Relaxed structures from a DFT study of the reaction GaCl2* → GaCl* + Cl* (decomposition of an adsorbed fragment; the group's Cl moves to a surface Ge atom that is two bonds from its site, and its Ga atom bonds to a surface Si atom that is two bonds from its site) at the two atoms of one dimer (Si-GaCl2 and Si-Cl) on otherwise clean Si0.5Ge0.5(001)-2×1, strained to the lattice of Si (−2.0%)

They can include metastable forms and reference structures, such as a clean host or a free molecule. Learned potentials proposed many of the starting structures, and made any amorphous part.

A slab (Cl3GaGe55H32Si57), relaxed in r2SCAN+rVV10 with the first 64 atoms held:
148
Lattice="15.3748 0 0 0 15.3748 0 0 0 25" pbc="T T F"
H 1.922 0.803 6.033
H 5.766 0.766 6
H 9.609 0.803 6.033
H 13.453 0.766 6
H 1.922 3.04 6.033
H 9.609 3.04 6.033
H 5.766 3.078 6
H 13.453 3.078 6
H 1.922 4.647 6.033
H 5.766 4.647 6.033
H 9.609 4.61 6
H 13.453 4.61 6
H 1.922 6.884 6.033
H 5.766 6.884 6.033
H 9.609 6.921 6
H 13.453 6.921 6
H 1.922 8.453 6
H 5.766 8.453 6
H 9.609 8.453 6
H 13.453 8.491 6.033
H 13.453 10.728 6.033
H 1.922 10.765 6
H 5.766 10.765 6
H 9.609 10.765 6
H 1.922 12.335 6.033
H 5.766 12.335 6.033
H 9.609 12.297 6
H 13.453 12.335 6.033
H 1.922 14.571 6.033
H 5.766 14.571 6.033
H 9.609 14.609 6
H 13.453 14.571 6.033
Si 1.922 1.922 7.018
Ge 5.766 1.922 7.018
Si 9.609 1.922 7.018
Ge 13.453 1.922 7.018
Si 1.922 5.766 7.018
Si 5.766 5.766 7.018
Ge 9.609 5.766 7.018
Ge 13.453 5.766 7.018
Ge 1.922 9.609 7.018
Ge 5.766 9.609 7.018
Ge 9.609 9.609 7.018
Si 13.453 9.609 7.018
Si 1.922 13.453 7.018
Si 5.766 13.453 7.018
Ge 9.609 13.453 7.018
Si 13.453 13.453 7.018
Si 0 1.922 8.424
Ge 3.844 1.922 8.424
Si 7.687 1.922 8.424
Ge 11.531 1.922 8.424
Ge 0 5.766 8.424
Si 3.844 5.766 8.424
Ge 7.687 5.766 8.424
Ge 11.531 5.766 8.424
Ge 0 9.609 8.424
Si 3.844 9.609 8.424
Si 7.687 9.609 8.424
Si 11.531 9.609 8.424
Ge 0 13.453 8.424
Ge 3.844 13.453 8.424
Si 7.687 13.453 8.424
Si 11.531 13.453 8.424
Si 7.667 0.002 9.798
Si 15.312 0.029 9.817
Ge 7.675 3.815 9.831
Si 11.617 3.839 9.82
Ge 15.334 3.813 9.842
Si 3.887 3.863 9.782
Ge 3.821 7.691 9.812
Ge 7.667 7.714 9.843
Ge 11.562 7.727 9.831
Si 15.349 7.687 9.825
Ge 3.874 11.504 9.836
Si 7.699 11.526 9.775
Si 11.554 11.529 9.785
Si 15.362 11.532 9.817
Ge 3.832 -0.001 9.877
Ge 11.533 15.345 9.873
Si 1.844 0.026 11.149
Ge 1.978 3.808 11.144
Ge 9.679 3.781 11.142
Si 1.871 7.71 11.148
Si 9.621 7.74 11.147
Si 1.903 11.507 11.121
Si 9.617 11.523 11.101
Si 9.545 15.364 11.185
Si 13.458 0.009 11.308
Ge 5.74 3.823 11.301
Si 13.451 3.825 11.308
Ge 5.729 7.705 11.322
Ge 13.483 7.713 11.325
Ge 5.835 11.534 11.293
Ge 13.465 11.543 11.281
Ge 5.789 15.372 11.327
Ge 9.747 5.789 12.44
Si 1.916 1.892 12.527
Ge 1.928 5.778 12.538
Si 1.899 9.624 12.473
Si 9.627 9.633 12.484
Ge 1.901 13.443 12.495
Si 9.586 13.413 12.474
Si 9.578 1.888 12.562
Si 13.425 1.925 12.698
Si 13.49 13.481 12.713
Ge 5.72 1.922 12.832
Ge 13.499 5.739 12.779
Ge 5.723 5.76 12.766
Ge 5.728 9.626 12.81
Si 13.479 9.637 12.754
Ge 5.787 13.438 12.822
Ge 7.851 5.808 13.917
Ge 0.033 1.871 14.042
Si 0.098 9.542 14.012
Si 7.801 9.643 14.025
Si 3.663 9.709 14.045
Ge 11.446 9.685 14.043
Ge 11.465 13.324 13.999
Si 3.679 2.001 14.087
Ge 11.461 2.095 14.082
Ge 11.478 5.653 14.144
Si 0.105 5.911 14.123
Si 3.735 13.28 14.084
Si 0.043 13.569 14.074
Si 7.833 13.553 14.088
Ge 7.78 1.824 14.166
Ge 3.763 5.633 14.223
Si 2.806 7.697 14.83
Si 0.944 11.564 14.786
Ge 10.553 0.004 14.87
Si 0.957 3.89 14.857
Si 8.777 11.588 14.857
Ge 2.844 15.315 14.887
Ge 8.707 3.884 15.15
Si 8.524 7.737 15.18
Si 10.921 7.689 15.241
Si 0.576 7.762 15.533
Si 8.276 15.316 15.615
Ge 0.465 -0.001 15.692
Si 11.096 3.854 15.724
Ge 3.217 11.492 15.674
Ge 11.053 11.528 15.707
Ge 3.219 3.744 15.765
Ga 7.22 6.823 16.9
Cl 11.576 7.768 17.211
Cl 7.577 4.63 17.374
Cl 5.303 7.299 17.719

A slab (Cl3GaGe55H35Si57, net moment 1 μB), relaxed in r2SCAN+rVV10 with the first 64 atoms held:
151
Lattice="15.3748 0 0 0 15.3748 0 0 0 25" pbc="T T F"
H 1.922 0.803 6.033
H 5.766 0.766 6
H 9.609 0.803 6.033
H 13.453 0.766 6
H 1.922 3.04 6.033
H 9.609 3.04 6.033
H 5.766 3.078 6
H 13.453 3.078 6
H 1.922 4.647 6.033
H 5.766 4.647 6.033
H 9.609 4.61 6
H 13.453 4.61 6
H 1.922 6.884 6.033
H 5.766 6.884 6.033
H 9.609 6.921 6
H 13.453 6.921 6
H 1.922 8.453 6
H 5.766 8.453 6
H 9.609 8.453 6
H 13.453 8.491 6.033
H 13.453 10.728 6.033
H 1.922 10.765 6
H 5.766 10.765 6
H 9.609 10.765 6
H 1.922 12.335 6.033
H 5.766 12.335 6.033
H 9.609 12.297 6
H 13.453 12.335 6.033
H 1.922 14.571 6.033
H 5.766 14.571 6.033
H 9.609 14.609 6
H 13.453 14.571 6.033
Si 1.922 1.922 7.018
Ge 5.766 1.922 7.018
Si 9.609 1.922 7.018
Ge 13.453 1.922 7.018
Si 1.922 5.766 7.018
Si 5.766 5.766 7.018
Ge 9.609 5.766 7.018
Ge 13.453 5.766 7.018
Ge 1.922 9.609 7.018
Ge 5.766 9.609 7.018
Ge 9.609 9.609 7.018
Si 13.453 9.609 7.018
Si 1.922 13.453 7.018
Si 5.766 13.453 7.018
Ge 9.609 13.453 7.018
Si 13.453 13.453 7.018
Si 0 1.922 8.424
Ge 3.844 1.922 8.424
Si 7.687 1.922 8.424
Ge 11.531 1.922 8.424
Ge 0 5.766 8.424
Si 3.844 5.766 8.424
Ge 7.687 5.766 8.424
Ge 11.531 5.766 8.424
Ge 0 9.609 8.424
Si 3.844 9.609 8.424
Si 7.687 9.609 8.424
Si 11.531 9.609 8.424
Ge 0 13.453 8.424
Ge 3.844 13.453 8.424
Si 7.687 13.453 8.424
Si 11.531 13.453 8.424
Si 7.671 0.001 9.798
Si 15.324 0.028 9.812
Ge 7.661 3.817 9.834
Si 11.58 3.847 9.832
Ge 15.322 3.812 9.845
Si 3.881 3.869 9.797
Ge 3.842 7.686 9.805
Ge 7.672 7.713 9.848
Ge 11.551 7.713 9.836
Si 15.362 7.687 9.812
Si 0.001 11.532 9.82
Ge 3.874 11.505 9.836
Si 7.698 11.53 9.77
Si 11.56 11.537 9.77
Ge 11.539 15.341 9.869
Ge 3.836 15.371 9.878
Si 1.887 7.711 11.121
Si 1.91 11.496 11.139
Si 9.629 11.547 11.074
Si 1.848 0.026 11.154
Ge 1.958 3.813 11.158
Ge 9.643 3.827 11.177
Si 9.618 7.705 11.172
Si 9.556 15.352 11.18
Si 13.471 0.002 11.295
Ge 5.739 3.845 11.323
Si 13.424 3.82 11.302
Ge 5.738 7.69 11.33
Ge 13.495 7.709 11.299
Ge 5.832 11.538 11.289
Ge 13.465 11.556 11.263
Ge 5.792 15.364 11.327
Si 9.672 9.647 12.41
Si 1.916 1.891 12.542
Si 9.561 1.888 12.519
Ge 1.94 5.799 12.511
Si 1.955 9.598 12.472
Ge 1.906 13.442 12.502
Si 9.54 13.41 12.48
Ge 9.594 5.804 12.566
Si 13.447 1.912 12.686
Si 13.509 9.64 12.708
Si 13.507 13.482 12.712
Ge 5.715 1.916 12.818
Ge 13.473 5.742 12.758
Ge 5.738 5.77 12.82
Ge 5.756 9.626 12.786
Ge 5.804 13.436 12.833
Si 7.883 9.627 13.877
Ge 11.456 1.977 14.02
Si 0.117 9.606 13.965
Ge 11.481 9.604 13.967
Si 3.7 9.687 14.042
Ge 11.453 13.408 13.953
Ge 0.032 1.842 14.067
Ge 7.787 1.812 14.116
Si 3.688 2.018 14.096
Si 0.097 5.821 14.065
Ge 11.453 5.782 14.127
Si 3.747 13.302 14.079
Si 7.843 13.462 14.12
Si 0.053 13.563 14.091
Ge 3.717 5.699 14.167
Ge 7.759 5.86 14.176
Si 1.016 11.585 14.799
Si 1.01 3.841 14.856
Ge 2.861 15.332 14.901
Ge 10.438 15.362 14.92
Si 3.142 7.746 15.242
Ge 8.419 3.825 15.346
Si 0.737 7.743 15.262
Si 10.798 7.753 15.274
Si 8.365 11.472 15.273
Ge 10.8 11.498 15.3
Si 10.858 3.847 15.353
Si 8.399 7.852 15.352
Si 8.168 15.299 15.605
Ge 3.262 3.796 15.739
Ge 3.286 11.495 15.651
Ge 0.476 15.357 15.709
H 0.172 7.787 16.64
H 11.429 3.765 16.725
Ga 7.249 9.686 16.674
H 11.435 11.536 16.695
Cl 3.858 7.825 17.198
Cl 11.629 7.869 17.18
Cl 7.677 3.798 17.4

A slab (Cl3GaGe55H32Si57, net moment 2 μB), relaxed in r2SCAN+rVV10 with the first 64 atoms held:
148
Lattice="15.3748 0 0 0 15.3748 0 0 0 25" pbc="T T F"
H 1.922 0.803 6.033
H 5.766 0.766 6
H 9.609 0.803 6.033
H 13.453 0.766 6
H 1.922 3.04 6.033
H 9.609 3.04 6.033
H 5.766 3.078 6
H 13.453 3.078 6
H 1.922 4.647 6.033
H 5.766 4.647 6.033
H 9.609 4.61 6
H 13.453 4.61 6
H 1.922 6.884 6.033
H 5.766 6.884 6.033
H 9.609 6.921 6
H 13.453 6.921 6
H 1.922 8.453 6
H 5.766 8.453 6
H 9.609 8.453 6
H 13.453 8.491 6.033
H 13.453 10.728 6.033
H 1.922 10.765 6
H 5.766 10.765 6
H 9.609 10.765 6
H 1.922 12.335 6.033
H 5.766 12.335 6.033
H 9.609 12.297 6
H 13.453 12.335 6.033
H 1.922 14.571 6.033
H 5.766 14.571 6.033
H 9.609 14.609 6
H 13.453 14.571 6.033
Si 1.922 1.922 7.018
Ge 5.766 1.922 7.018
Si 9.609 1.922 7.018
Ge 13.453 1.922 7.018
Si 1.922 5.766 7.018
Si 5.766 5.766 7.018
Ge 9.609 5.766 7.018
Ge 13.453 5.766 7.018
Ge 1.922 9.609 7.018
Ge 5.766 9.609 7.018
Ge 9.609 9.609 7.018
Si 13.453 9.609 7.018
Si 1.922 13.453 7.018
Si 5.766 13.453 7.018
Ge 9.609 13.453 7.018
Si 13.453 13.453 7.018
Si 0 1.922 8.424
Ge 3.844 1.922 8.424
Si 7.687 1.922 8.424
Ge 11.531 1.922 8.424
Ge 0 5.766 8.424
Si 3.844 5.766 8.424
Ge 7.687 5.766 8.424
Ge 11.531 5.766 8.424
Ge 0 9.609 8.424
Si 3.844 9.609 8.424
Si 7.687 9.609 8.424
Si 11.531 9.609 8.424
Ge 0 13.453 8.424
Ge 3.844 13.453 8.424
Si 7.687 13.453 8.424
Si 11.531 13.453 8.424
Si 7.671 0.001 9.797
Si 15.324 0.029 9.811
Ge 7.662 3.817 9.835
Si 11.58 3.847 9.832
Ge 15.323 3.813 9.844
Si 3.883 3.869 9.796
Ge 3.836 7.686 9.807
Ge 7.67 7.713 9.849
Ge 11.548 7.713 9.836
Si 15.363 7.687 9.813
Si 0.003 11.532 9.82
Ge 3.876 11.504 9.835
Si 7.699 11.53 9.771
Si 11.56 11.537 9.771
Ge 11.538 15.341 9.869
Ge 3.836 15.371 9.875
Si 1.882 7.711 11.132
Si 1.911 11.496 11.139
Si 9.631 11.549 11.078
Si 1.849 0.026 11.15
Ge 1.959 3.81 11.157
Ge 9.644 3.825 11.18
Si 9.619 7.708 11.175
Si 9.555 15.348 11.181
Si 13.471 0.004 11.293
Ge 5.741 3.844 11.323
Si 13.425 3.819 11.299
Ge 5.732 7.689 11.328
Ge 13.494 7.709 11.296
Ge 5.833 11.539 11.288
Ge 13.466 11.558 11.261
Ge 5.79 15.364 11.324
Si 9.667 9.651 12.416
Si 1.916 1.888 12.539
Si 9.553 1.886 12.521
Ge 1.945 5.796 12.521
Si 1.957 9.6 12.482
Ge 1.907 13.444 12.497
Si 9.534 13.406 12.489
Ge 9.588 5.8 12.568
Si 13.448 1.913 12.684
Si 13.505 9.641 12.703
Si 13.511 13.484 12.707
Ge 5.712 1.915 12.817
Ge 13.468 5.742 12.754
Ge 5.738 5.77 12.82
Ge 5.754 9.626 12.783
Ge 5.801 13.439 12.832
Si 7.876 9.621 13.879
Ge 11.46 1.99 14.02
Si 0.104 9.61 13.971
Ge 11.486 9.603 13.969
Si 3.705 9.692 14.047
Ge 11.463 13.407 13.954
Ge 0.033 1.839 14.062
Ge 7.779 1.802 14.116
Si 3.686 2.019 14.095
Si 0.084 5.816 14.07
Ge 11.458 5.783 14.134
Si 3.745 13.302 14.076
Si 7.834 13.469 14.124
Si 0.056 13.565 14.084
Ge 3.724 5.692 14.175
Ge 7.755 5.865 14.179
Si 1.013 11.585 14.798
Si 1.005 3.84 14.855
Ge 2.859 15.332 14.897
Ge 10.446 15.366 14.905
Si 0.762 7.739 15.209
Si 3.159 7.746 15.241
Ge 8.405 3.822 15.343
Si 10.798 7.755 15.276
Si 8.337 11.474 15.273
Ge 10.787 11.502 15.309
Si 10.848 3.849 15.35
Si 8.399 7.853 15.359
Si 8.177 15.299 15.612
Ge 3.258 3.791 15.744
Ge 3.284 11.499 15.653
Ge 0.474 15.356 15.707
Ga 7.215 9.681 16.654
Cl 3.874 7.826 17.195
Cl 11.629 7.874 17.18
Cl 7.615 3.798 17.379

A slab (Cl3GaGe55H32Si57), relaxed in r2SCAN+rVV10 with the first 64 atoms held:
148
Lattice="15.3748 0 0 0 15.3748 0 0 0 25" pbc="T T F"
H 1.922 0.803 6.033
H 5.766 0.766 6
H 9.609 0.803 6.033
H 13.453 0.766 6
H 1.922 3.04 6.033
H 9.609 3.04 6.033
H 5.766 3.078 6
H 13.453 3.078 6
H 1.922 4.647 6.033
H 5.766 4.647 6.033
H 9.609 4.61 6
H 13.453 4.61 6
H 1.922 6.884 6.033
H 5.766 6.884 6.033
H 9.609 6.921 6
H 13.453 6.921 6
H 1.922 8.453 6
H 5.766 8.453 6
H 9.609 8.453 6
H 13.453 8.491 6.033
H 13.453 10.728 6.033
H 1.922 10.765 6
H 5.766 10.765 6
H 9.609 10.765 6
H 1.922 12.335 6.033
H 5.766 12.335 6.033
H 9.609 12.297 6
H 13.453 12.335 6.033
H 1.922 14.571 6.033
H 5.766 14.571 6.033
H 9.609 14.609 6
H 13.453 14.571 6.033
Si 1.922 1.922 7.018
Ge 5.766 1.922 7.018
Si 9.609 1.922 7.018
Ge 13.453 1.922 7.018
Si 1.922 5.766 7.018
Si 5.766 5.766 7.018
Ge 9.609 5.766 7.018
Ge 13.453 5.766 7.018
Ge 1.922 9.609 7.018
Ge 5.766 9.609 7.018
Ge 9.609 9.609 7.018
Si 13.453 9.609 7.018
Si 1.922 13.453 7.018
Si 5.766 13.453 7.018
Ge 9.609 13.453 7.018
Si 13.453 13.453 7.018
Si 0 1.922 8.424
Ge 3.844 1.922 8.424
Si 7.687 1.922 8.424
Ge 11.531 1.922 8.424
Ge 0 5.766 8.424
Si 3.844 5.766 8.424
Ge 7.687 5.766 8.424
Ge 11.531 5.766 8.424
Ge 0 9.609 8.424
Si 3.844 9.609 8.424
Si 7.687 9.609 8.424
Si 11.531 9.609 8.424
Ge 0 13.453 8.424
Ge 3.844 13.453 8.424
Si 7.687 13.453 8.424
Si 11.531 13.453 8.424
Si 7.665 0.001 9.79
Si 15.312 0.033 9.811
Ge 15.336 3.821 9.835
Si 3.883 3.876 9.781
Ge 3.835 7.685 9.821
Ge 11.565 7.709 9.834
Si 15.359 7.688 9.823
Si -0.002 11.533 9.808
Ge 3.865 11.506 9.824
Si 7.685 11.527 9.76
Si 11.571 11.539 9.766
Ge 7.68 3.8 9.865
Si 11.585 3.834 9.862
Ge 7.676 7.713 9.854
Ge 11.535 15.343 9.868
Ge 3.828 15.371 9.874
Si 9.623 11.497 11.037
Si 1.841 0.03 11.145
Ge 1.974 3.825 11.146
Si 1.879 7.718 11.149
Si 1.906 11.51 11.121
Si 9.634 7.683 11.159
Si 9.543 15.295 11.17
Si 13.458 0.024 11.298
Ge 9.655 3.779 11.268
Ge 5.729 3.886 11.31
Si 13.455 3.871 11.299
Ge 5.74 7.702 11.342
Ge 13.492 7.732 11.314
Ge 5.815 11.519 11.272
Ge 13.48 11.549 11.257
Ge 5.791 15.36 11.318
Si 9.714 9.627 12.395
Si 9.551 13.347 12.449
Si 1.914 1.901 12.514
Si 1.927 9.631 12.477
Ge 1.881 13.45 12.491
Ge 1.916 5.791 12.55
Ge 9.611 5.803 12.596
Si 9.581 1.711 12.673
Si 13.472 1.966 12.66
Si 13.491 9.657 12.736
Si 13.488 13.487 12.679
Ge 5.64 1.945 12.761
Ge 13.477 5.779 12.791
Ge 5.764 9.634 12.806
Ge 5.749 13.419 12.805
Ge 5.756 5.79 12.854
Si 7.924 9.664 13.843
Ge 11.445 13.323 13.91
Ge 0.05 1.906 14.032
Si 0.107 9.571 13.986
Ge 11.473 9.81 14.003
Si 3.656 2.02 14.092
Ge 7.647 2.075 14.135
Ge 11.562 2.289 14.074
Si 0.084 5.953 14.134
Si 3.694 9.723 14.051
Si 3.711 13.276 14.08
Si 7.787 13.302 14.072
Si 0.018 13.597 14.064
Ge 3.749 5.654 14.235
Ge 11.454 5.825 14.158
Ge 7.784 5.886 14.223
Si 8.507 0.022 14.793
Ge 10.866 0.111 14.812
Si 2.808 7.726 14.84
Si 0.932 11.597 14.762
Si 0.952 3.936 14.85
Ge 2.841 15.32 14.874
Si 10.87 7.865 15.237
Si 8.479 7.911 15.323
Si 8.558 11.432 15.296
Ge 8.639 3.931 15.426
Si 0.575 7.808 15.528
Ge 0.458 0.026 15.678
Si 11.1 3.979 15.681
Ge 3.194 11.501 15.673
Ge 11.047 11.6 15.71
Ge 3.206 3.763 15.775
Ga 7.542 9.703 16.687
Cl 11.652 7.929 17.164
Cl 7.671 3.757 17.385
Cl 5.526 9.485 17.462

A slab (Cl3GaGe55H32Si57), relaxed in r2SCAN+rVV10 with the first 64 atoms held:
148
Lattice="15.3748 0 0 0 15.3748 0 0 0 25" pbc="T T F"
H 1.922 0.803 6.033
H 5.766 0.766 6
H 9.609 0.803 6.033
H 13.453 0.766 6
H 1.922 3.04 6.033
H 9.609 3.04 6.033
H 5.766 3.078 6
H 13.453 3.078 6
H 1.922 4.647 6.033
H 5.766 4.647 6.033
H 9.609 4.61 6
H 13.453 4.61 6
H 1.922 6.884 6.033
H 5.766 6.884 6.033
H 9.609 6.922 6
H 13.453 6.922 6
H 1.922 8.453 6
H 5.766 8.453 6
H 9.609 8.453 6
H 13.453 8.491 6.033
H 13.453 10.728 6.033
H 1.922 10.765 6
H 5.766 10.765 6
H 9.609 10.765 6
H 1.922 12.335 6.033
H 5.766 12.335 6.033
H 9.609 12.297 6
H 13.453 12.335 6.033
H 1.922 14.571 6.033
H 5.766 14.571 6.033
H 9.609 14.609 6
H 13.453 14.571 6.033
Si 1.922 1.922 7.018
Ge 5.766 1.922 7.018
Si 9.609 1.922 7.018
Ge 13.453 1.922 7.018
Si 1.922 5.766 7.018
Si 5.766 5.766 7.018
Ge 9.609 5.766 7.018
Ge 13.453 5.766 7.018
Ge 1.922 9.609 7.018
Ge 5.766 9.609 7.018
Ge 9.609 9.609 7.018
Si 13.453 9.609 7.018
Si 1.922 13.453 7.018
Si 5.766 13.453 7.018
Ge 9.609 13.453 7.018
Si 13.453 13.453 7.018
Si 0 1.922 8.424
Ge 3.844 1.922 8.424
Si 7.687 1.922 8.424
Ge 11.531 1.922 8.424
Ge 0 5.766 8.424
Si 3.844 5.766 8.424
Ge 7.687 5.766 8.424
Ge 11.531 5.766 8.424
Ge 0 9.609 8.424
Si 3.844 9.609 8.424
Si 7.687 9.609 8.424
Si 11.531 9.609 8.424
Ge 0 13.453 8.424
Ge 3.844 13.453 8.424
Si 7.687 13.453 8.424
Si 11.531 13.453 8.424
Si 7.664 0.002 9.798
Si 15.316 0.027 9.812
Ge 7.662 3.817 9.83
Si 11.616 3.836 9.813
Ge 15.341 3.813 9.841
Si 3.886 3.862 9.782
Ge 3.824 7.694 9.812
Ge 7.663 7.714 9.846
Ge 11.558 7.73 9.832
Si 15.357 7.69 9.82
Ge 3.88 11.501 9.841
Si 7.699 11.526 9.78
Si 11.547 11.526 9.792
Si 15.363 11.533 9.82
Ge 3.835 0 9.879
Ge 11.529 15.348 9.873
Si 1.844 0.023 11.147
Ge 9.675 3.782 11.123
Si 1.875 7.708 11.147
Si 1.905 11.505 11.123
Si 9.611 11.518 11.118
Si 9.54 -0.001 11.187
Ge 1.98 3.808 11.15
Si 9.616 7.753 11.153
Ge 5.791 -0.001 11.335
Si 13.461 0 11.296
Ge 5.73 3.827 11.307
Si 13.45 3.821 11.296
Ge 5.726 7.708 11.328
Ge 13.49 7.726 11.31
Ge 5.841 11.521 11.309
Ge 13.463 11.543 11.283
Ge 9.751 5.787 12.416
Si 1.904 1.887 12.527
Ge 1.949 5.781 12.544
Si 1.9 9.621 12.473
Si 9.602 9.63 12.521
Ge 1.901 13.443 12.496
Si 9.583 13.423 12.477
Si 9.534 1.91 12.553
Si 13.441 1.916 12.675
Ge 13.548 5.744 12.742
Si 13.489 13.483 12.716
Ge 5.716 1.925 12.844
Ge 5.731 5.766 12.769
Ge 5.747 9.614 12.839
Si 13.479 9.639 12.756
Ge 5.784 13.435 12.825
Ge 7.872 5.777 13.878
Ge 0.025 1.859 14.048
Ge 11.449 1.977 14.01
Si 0.098 9.536 14.01
Si 3.664 9.698 14.045
Ge 11.446 9.686 14.04
Ge 11.465 13.31 14.008
Si 3.667 1.996 14.082
Ge 11.527 5.784 14.07
Si 0.121 5.91 14.119
Si 7.797 9.574 14.116
Si 3.734 13.272 14.088
Si 7.835 13.53 14.088
Si 0.043 13.566 14.075
Ge 7.77 1.863 14.201
Ge 3.78 5.627 14.241
Si 0.95 3.881 14.846
Si 2.804 7.686 14.83
Si 0.943 11.558 14.783
Si 8.768 11.553 14.869
Ge 2.843 15.309 14.888
Ge 10.493 15.328 14.895
Si 10.872 7.722 15.245
Si 10.83 3.885 15.296
Si 8.49 7.634 15.285
Ge 8.397 3.943 15.445
Si 0.574 7.759 15.536
Si 8.224 15.312 15.625
Ge 3.212 11.482 15.671
Ge 11.049 11.519 15.708
Ge 0.461 15.366 15.698
Ge 3.203 3.733 15.764
Ga 7.626 5.919 16.785
Cl 11.717 3.782 17.17
Cl 11.626 7.769 17.179
Cl 5.572 6.064 17.479

A slab (Cl3GaGe55H32Si57), relaxed in r2SCAN+rVV10 with the first 64 atoms held:
148
Lattice="15.3748 0 0 0 15.3748 0 0 0 25" pbc="T T F"
H 1.922 0.803 6.033
H 5.766 0.766 6
H 9.609 0.803 6.033
H 13.453 0.766 6
H 1.922 3.04 6.033
H 9.609 3.04 6.033
H 5.766 3.078 6
H 13.453 3.078 6
H 1.922 4.647 6.033
H 5.766 4.647 6.033
H 9.609 4.61 6
H 13.453 4.61 6
H 1.922 6.884 6.033
H 5.766 6.884 6.033
H 9.609 6.922 6
H 13.453 6.922 6
H 1.922 8.453 6
H 5.766 8.453 6
H 9.609 8.453 6
H 13.453 8.491 6.033
H 13.453 10.728 6.033
H 1.922 10.765 6
H 5.766 10.765 6
H 9.609 10.765 6
H 1.922 12.335 6.033
H 5.766 12.335 6.033
H 9.609 12.297 6
H 13.453 12.335 6.033
H 1.922 14.571 6.033
H 5.766 14.571 6.033
H 9.609 14.609 6
H 13.453 14.571 6.033
Si 1.922 1.922 7.018
Ge 5.766 1.922 7.018
Si 9.609 1.922 7.018
Ge 13.453 1.922 7.018
Si 1.922 5.766 7.018
Si 5.766 5.766 7.018
Ge 9.609 5.766 7.018
Ge 13.453 5.766 7.018
Ge 1.922 9.609 7.018
Ge 5.766 9.609 7.018
Ge 9.609 9.609 7.018
Si 13.453 9.609 7.018
Si 1.922 13.453 7.018
Si 5.766 13.453 7.018
Ge 9.609 13.453 7.018
Si 13.453 13.453 7.018
Si 0 1.922 8.424
Ge 3.844 1.922 8.424
Si 7.687 1.922 8.424
Ge 11.531 1.922 8.424
Ge 0 5.766 8.424
Si 3.844 5.766 8.424
Ge 7.687 5.766 8.424
Ge 11.531 5.766 8.424
Ge 0 9.609 8.424
Si 3.844 9.609 8.424
Si 7.687 9.609 8.424
Si 11.531 9.609 8.424
Ge 0 13.453 8.424
Ge 3.844 13.453 8.424
Si 7.687 13.453 8.424
Si 11.531 13.453 8.424
Si 7.662 0 9.795
Si 15.317 0.031 9.811
Ge 7.673 3.816 9.841
Ge 15.326 3.815 9.847
Si 3.893 3.87 9.793
Si 11.591 3.85 9.843
Ge 3.825 7.683 9.814
Ge 7.661 7.714 9.844
Ge 11.556 7.709 9.833
Si 15.358 7.684 9.821
Si 0.003 11.534 9.814
Ge 3.877 11.507 9.832
Si 7.696 11.528 9.77
Si 11.569 11.539 9.768
Ge 11.532 15.341 9.869
Ge 3.834 15.371 9.878
Si 1.844 0.029 11.147
Ge 1.974 3.816 11.146
Si 1.876 7.716 11.149
Si 1.912 11.512 11.125
Si 9.634 11.546 11.061
Ge 9.653 3.814 11.197
Si 9.613 7.702 11.15
Si 9.541 15.34 11.174
Si 13.461 0.016 11.294
Ge 5.75 3.843 11.328
Si 13.437 3.833 11.318
Ge 5.728 7.69 11.33
Ge 13.49 7.698 11.31
Ge 5.83 11.536 11.291
Ge 13.474 11.551 11.262
Ge 5.789 15.358 11.332
Si 9.695 9.642 12.383
Si 1.918 1.896 12.523
Si 9.588 1.86 12.541
Ge 1.912 5.787 12.543
Si 1.933 9.628 12.475
Si 9.517 13.397 12.476
Ge 1.888 13.451 12.497
Ge 9.619 5.81 12.569
Si 13.435 1.922 12.696
Si 13.545 9.636 12.707
Si 13.505 13.489 12.69
Ge 5.71 1.915 12.823
Ge 13.481 5.745 12.799
Ge 5.74 5.772 12.831
Ge 5.748 9.618 12.787
Ge 5.786 13.429 12.843
Si 7.898 9.628 13.833
Ge 11.518 9.574 13.944
Ge 11.447 13.442 13.912
Ge 0.04 1.879 14.041
Si 0.128 9.55 14
Ge 7.777 1.77 14.135
Si 3.676 1.999 14.088
Ge 11.466 2.067 14.082
Si 0.093 5.93 14.134
Si 3.695 9.712 14.053
Si 3.723 13.277 14.081
Si 7.824 13.468 14.136
Si 0.032 13.585 14.082
Ge 3.745 5.642 14.229
Ge 11.447 5.704 14.161
Ge 7.755 5.863 14.22
Si 2.808 7.712 14.838
Si 0.943 11.581 14.777
Ge 10.488 0.03 14.918
Si 0.952 3.906 14.852
Ge 2.841 15.312 14.888
Ge 8.769 3.809 15.022
Ge 10.789 11.503 15.216
Si 10.874 7.722 15.269
Si 8.489 7.878 15.309
Si 8.351 11.446 15.267
Si 0.577 7.782 15.539
Si 8.21 15.279 15.635
Ge 0.46 0.013 15.698
Si 11.07 3.849 15.67
Ge 3.209 11.496 15.673
Ge 3.207 3.745 15.762
Ga 7.581 9.637 16.716
Cl 11.652 7.834 17.186
Cl 11.67 11.651 17.209
Cl 5.589 9.456 17.545
